At the WC level, IrMn3 (P6_3/mmc) shows a density of electronic states g(E) within roughly 0.2 eV on either side of the Fermi level of 1.100 states/eV per atom. At the GGA-PBE level, a (110) slab of ordered Hf0.5Ti0.5N (P4/mmm) (6.6 Å slab) shows a density of electronic states g(E) within roughly 0.2 eV on either side of the Fermi level of 0.430 states/eV per atom. At the r²SCAN level, the (010) surface of Ni3Te2 (P21/m) (5.6 Å film) shows a density of electronic states g(E) within roughly 0.2 eV on either side of the Fermi level of 0.779 states/eV per atom. According to DFT-LDA, a (11-20) slab of Ti2Zr (P-6m2) (11.7 Å slab) has a density of electronic states g(E) within roughly 0.2 eV on either side of the Fermi level of 1.548 states/eV per atom. At the GGA-PBE level, the (11-20) surface of In2CuIrSn2 (R-3m) (6.7 Å film) (remark: doubtful) shows a density of electronic states g(E) within roughly 0.2 eV on either side of the Fermi level of 0.456 states/eV per atom. At the GGA-PBE level, a (001) slab of Ta2TiSi6 (C222) (6.6 Å slab) shows a density of electronic states g(E) within roughly 0.2 eV on either side of the Fermi level of 0.975 states/eV per atom. According to PBE+D3(BJ), ZnSiCS (R3m) has a density of electronic states g(E) within roughly 0.2 eV on either side of the Fermi level of 0.222 states/eV per atom and a mean Fermi velocity ⟨v_F⟩ of 3.372 10⁵ m/s. At the GGA-PBEsol level, a (100) slab of FeNi3 (I4/mmm) (3.5 Å slab) shows a density of electronic states g(E) within roughly 0.2 eV on either side of the Fermi level of 1.255 states/eV per atom, a near-E_F spin polarization of -68.44 % and a largest single-site spin moment (m_max) of 3.039 μ_B. According to GGA-PBE, a (100) slab of RhLaSi3 (I4mm) (6.4 Å slab) has a density of electronic states g(E) within roughly 0.2 eV on either side of the Fermi level of 0.429 states/eV per atom. According to GGA-PBEsol, Pt3W (I4/mmm) has a density of electronic states g(E) within roughly 0.2 eV on either side of the Fermi level of 0.719 states/eV per atom and a mean Fermi velocity ⟨v_F⟩ of 4.112 10⁵ m/s. According to r²SCAN, a (100) slab of WGeSi (I4mm) (8.1 Å slab) has a density of electronic states g(E) within roughly 0.2 eV on either side of the Fermi level of 0.516 states/eV per atom. According to r²SCAN, a (0001) slab of hcp indium (P6_3/mmc) (13.2 Å slab) has a density of electronic states g(E) within roughly 0.2 eV on either side of the Fermi level of 0.477 states/eV per atom. According to GGA-PBE, the (0001) surface of hcp Rh (P63/mmc) (6.6 Å film) has a density of electronic states g(E) within roughly 0.2 eV on either side of the Fermi level of 2.188 states/eV per atom. According to MS2, a (11-20) slab of GaBNSb (P3m1) (8.6 Å slab) has a density of electronic states g(E) within roughly 0.2 eV on either side of the Fermi level of 0.065 states/eV per atom. According to r²SCAN, a (100) slab of ordered Si1.5Ge0.5C (I-4m2) (4.9 Å slab) (remark: doubtful) has a density of electronic states g(E) within roughly 0.2 eV on either side of the Fermi level of 0.285 states/eV per atom. At the GGA-PBE level, a (111) slab of MnCo3 (Pm-3m) (5.9 Å slab) (remark: doubtful) shows a density of electronic states g(E) within roughly 0.2 eV on either side of the Fermi level of 1.750 states/eV per atom. At the GGA-PBE level, ordered CrAs0.5Sb0.5 (P-6m2) shows a density of electronic states g(E) within roughly 0.2 eV on either side of the Fermi level of 0.647 states/eV per atom, a mean Fermi velocity ⟨v_F⟩ of 4.079 10⁵ m/s, a near-E_F spin polarization of 32.07 % and a largest single-site spin moment (m_max) of 2.739 μ_B. According to GGA-PBEsol, a (11-20) slab of AuPt (P-6m2) (7.0 Å slab) (remark: doubtful) has a density of electronic states g(E) within roughly 0.2 eV on either side of the Fermi level of 0.809 states/eV per atom. According to GGA-PBEsol, the (100) surface of RuB2 (Pmmn) (7.1 Å film) has a density of electronic states g(E) within roughly 0.2 eV on either side of the Fermi level of 0.297 states/eV per atom. At the PBE+D3(BJ) level, a free-standing 2D crystal of WNbS2Se2 (Cm) (2 ML) shows a density of electronic states g(E) within roughly 0.2 eV on either side of the Fermi level of 0.545 states/eV per atom. According to GGA-PBEsol, the (11-20) surface of PdAg3 (P-6m2) (7.0 Å film) has a density of electronic states g(E) within roughly 0.2 eV on either side of the Fermi level of 0.448 states/eV per atom. According to PBE+D4, the (110) surface of beta-SrSi2 (I41/amd) (7.9 Å film) has a density of electronic states g(E) within roughly 0.2 eV on either side of the Fermi level of 0.489 states/eV per atom. According to PW91, MoSiC2 (P3m1) (remark: doubtful) has a density of electronic states g(E) within roughly 0.2 eV on either side of the Fermi level of 0.285 states/eV per atom. At the GGA-PBEsol level, the (11-20) surface of PtCu2 (P-3m1) (5.4 Å film) shows a density of electronic states g(E) within roughly 0.2 eV on either side of the Fermi level of 0.419 states/eV per atom.